Calculated properties

| Formula | Symmetry | System | Method | Remark | Result |
|---|---|---|---|---|---|
| trigonal W₃V₈Hf | P3m1, no. 156 | neutral W vacancy (next to 3 Hf, 12 V and 1 W), 36 atoms per supercell | optB88-vdW | - | electronic DOS in a window of about ±0.4 eV centered on the Fermi energy 1.014 states/eV per atom |
| orthorhombic Cu₃InO₂ | Ibam, no. 72 | neutral Cu-on-In antisite defect, 36 atoms per supercell | MS-PBEl | - | electronic DOS in a window of about ±0.4 eV centered on the Fermi energy 0.140 states/eV per atom |
| CaAu2Ge2 | I4/mmm | As substituting for Ge, 1 in 10 | hybrid DFT (HSE06) | - | electronic DOS in a window of about ±0.4 eV centered on the Fermi energy 0.246 states/eV per atom |
| rhombohedral AlGa₃P₂Sb₂ | R3m, no. 160 | substitutional Cd on the Ga site (site 1 of 3), 1-in-12 replacement | HISS | - | electronic DOS in a window of about ±0.4 eV centered on the Fermi energy 0.096 states/eV per atom |
| trigonal NiSiP₂ | P3m1, no. 156 | substitutional Ga on the Si site, 1-in-9 replacement | r2SCAN+rVV10 | - | electronic DOS in a window of about ±0.4 eV centered on the Fermi energy 0.367 states/eV per atom |
| triclinic Ga₃Fe₇ | P1̄, no. 2 | substitutional Sn on the Ga site (next to 12 Fe), 1-in-9 replacement | DFT (PBEsol) | - | electronic DOS in a window of about ±0.4 eV centered on the Fermi energy 0.760 states/eV per atom; spin polarisation near the Fermi level -41.84 %; total spin moment per cell 45.89 Bohr magnetons; highest spin magnetic moment among all atomic sites 2.344 Bohr magnetons |
| tetragonal RuMo₂V₃ | P4/mmm, no. 123 | substitutional Mn on the Ru site, 1-in-4 replacement | HISS | - | electronic DOS in a window of about ±0.4 eV centered on the Fermi energy 0.416 states/eV per atom |
| Sc3Cu2Ga3 | Cmcm | - | DFT (PBEsol) | - | electronic DOS in a window of about ±0.4 eV centered on the Fermi energy 0.667 states/eV per atom |
| tetragonal Al₂AgNi | P4/mmm, no. 123 | substitutional Pt on the Ni site, 1-in-8 replacement | rev-vdW-DF2 | - | electronic DOS in a window of about ±0.4 eV centered on the Fermi energy 0.274 states/eV per atom |
| CaPdPtGe2 | I-4m2 | - | SOGGA | - | electronic DOS in a window of about ±0.4 eV centered on the Fermi energy 0.504 states/eV per atom |
| α-Sr2VO4 | I4/mmm | Sc substituting for V, 1 in 5 | DFT (PBEsol) | - | electronic DOS in a window of about ±0.4 eV centered on the Fermi energy 0.259 states/eV per atom; spin polarisation near the Fermi level 57.34 %; total spin moment per cell 2.266 Bohr magnetons; highest spin magnetic moment among all atomic sites 0.434 Bohr magnetons |
| Sn4Ge5Si7 | Cm | Pb substituting for Si (site 1 of 7), 1 in 14 | HSE12 | - | electronic DOS in a window of about ±0.4 eV centered on the Fermi energy 0.024 states/eV per atom |
| tetragonal AlInNi₂Pd₂Ti₂ | P4̄m2, no. 115 | - | DFT (r2SCAN) | - | electronic DOS in a window of about ±0.4 eV centered on the Fermi energy 0.728 states/eV per atom |
| Mg14GaSn | P-6m2 | neutral Mg vacancy (next to 12 Mg), 32-atom cell | DFT (PBEsol) | - | electronic DOS in a window of about ±0.4 eV centered on the Fermi energy 0.432 states/eV per atom |
| ScRhGaAl4 | P4/mmm | - | hybrid DFT (HSE06) | - | electronic DOS in a window of about ±0.4 eV centered on the Fermi energy 0.230 states/eV per atom |
| TiCuAl4 | I4/mmm | Zr substituting for Ti, 1 in 4 | mBEEF | - | electronic DOS in a window of about ±0.4 eV centered on the Fermi energy 0.727 states/eV per atom |
| tetragonal AuBa₂Te₂F₂ | P4̄m2, no. 115 | neutral F vacancy (site 1 of 2), 28 atoms per supercell | DFT (LDA) | - | electronic DOS in a window of about ±0.4 eV centered on the Fermi energy 0.434 states/eV per atom |
| orthorhombic GaMn₄V₃ | Pmmm, no. 47 | substitutional Hg on the Ga site, 1-in-4 replacement | optPBE-vdW | doubtful: the result may owe much to the strain of another method's geometry | electronic DOS in a window of about ±0.4 eV centered on the Fermi energy 0.800 states/eV per atom; spin polarisation near the Fermi level -6.88 %; total spin moment per cell 12.63 Bohr magnetons; highest spin magnetic moment among all atomic sites 2.089 Bohr magnetons |
| rhombohedral CrV₃Zr₂ | R3̄m, no. 166 | substitutional Hf on the Zr site, 1-in-8 replacement | vdW-DF2 | - | electronic DOS in a window of about ±0.4 eV centered on the Fermi energy 1.380 states/eV per atom |
| LaGa6Al | P4/mmm | neutral Al vacancy, 32-atom cell | DFT (r2SCAN) | - | electronic DOS in a window of about ±0.4 eV centered on the Fermi energy 0.341 states/eV per atom |
| orthorhombic Zn₂Ir₃Fe | Cmmm, no. 65 | - | DFT (r2SCAN) | - | electronic DOS in a window of about ±0.4 eV centered on the Fermi energy 0.511 states/eV per atom; spin polarisation near the Fermi level 22.53 %; Voigt–Reuss–Hill shear modulus 105.3 GPa; aggregate Young's modulus Y (VRH) 275.8 GPa; highest spin magnetic moment among all atomic sites 3.388 Bohr magnetons; Poisson's ratio (Hill) 0.310 |
| Si3C4 | Imm2 | B substituting for C (site 6 of 8), 12.5% B | vdW-DF2 | - | electronic DOS in a window of about ±0.4 eV centered on the Fermi energy 0.052 states/eV per atom |
| tetragonal Au₅PdCa₈ | I4̄, no. 82 | neutral N interstitial, 28 atoms per supercell | rSCAN | - | electronic DOS in a window of about ±0.4 eV centered on the Fermi energy 0.496 states/eV per atom |
| tetragonal W₄TiSi₁₀ | I4/mmm, no. 139 | substitutional Al on the Si site (site 5 of 5), Al doping level: 10% | DFT (r2SCAN) | - | electronic DOS in a window of about ±0.4 eV centered on the Fermi energy 0.259 states/eV per atom |
| tetragonal AlPd₆Mo | P4/mmm, no. 123 | neutral Al vacancy, 32 atoms per supercell | DFT (r2SCAN) | - | electronic DOS in a window of about ±0.4 eV centered on the Fermi energy 0.560 states/eV per atom; spin polarisation near the Fermi level 22.44 %; total spin moment per cell 2.451 Bohr magnetons; highest spin magnetic moment among all atomic sites 0.583 Bohr magnetons |
| cubic AuPd₇ | Fm3̄m, no. 225 | substitutional Pt on the Pd site (next to 2 Au and 10 Pd), 1-in-28 replacement | r2SCAN+rVV10 | - | electronic DOS in a window of about ±0.4 eV centered on the Fermi energy 1.452 states/eV per atom |
| cubic CuPd₇ | Fm3̄m, no. 225 | substitutional Co on the Cu site, 1-in-4 replacement | MS-B86bl | doubtful | electronic DOS in a window of about ±0.4 eV centered on the Fermi energy 1.176 states/eV per atom; total spin moment per cell 11.96 Bohr magnetons |
| monoclinic Ru₁₅MnSi₈ | Cm, no. 8 | - | optB88-vdW | - | electronic DOS in a window of about ±0.4 eV centered on the Fermi energy 0.791 states/eV per atom; spin polarisation near the Fermi level -0.60 %; highest spin magnetic moment among all atomic sites 2.307 Bohr magnetons |
| Hf3Ti4N7 | R3m | - | rev-vdW-DF2 | - | electronic DOS in a window of about ±0.4 eV centered on the Fermi energy 0.390 states/eV per atom |
| Pb2HfNbO6 | I4mm | neutral O vacancy (site 3 of 3), 30-atom cell | DFT (PBEsol) | - | electronic DOS in a window of about ±0.4 eV centered on the Fermi energy 0.341 states/eV per atom |
| orthorhombic WHfSi | Pnma, no. 62 | substitutional Ge on the Si site, 1-in-8 replacement | GAM | - | electronic DOS in a window of about ±0.4 eV centered on the Fermi energy 0.402 states/eV per atom |
| tetragonal Al₂Cu₂PdIrTi₂ | P4̄m2, no. 115 | substitutional Fe on the Pd site, 1-in-4 replacement | DFT (r2SCAN) | - | electronic DOS in a window of about ±0.4 eV centered on the Fermi energy 0.557 states/eV per atom |